Computed values

Compound	System	Functional	Remark	BE(Rh 3d5/2) relative to the Fermi edge with single-line experimental calibration [eV]	Rh 3d5/2 binding energy shift relative to the substrate peak [eV]
adsorbate-free Rh (111) facet	surface Rh atom (bonded to 9 Rh, and to N of the adsorbate; 0.1 Å above the adsorbate-free surface's top heavy atom; one of 3 alike) beside reacted NF3 (split into N (on Rh) and 3 × F (on Rh)), adsorbed at an areal density of 1.01/nm²	RPBE ΔSCF on r2SCAN+rVV10 geometries	its lab check passed, but had no case like this; other products may be lower	307.25	0.03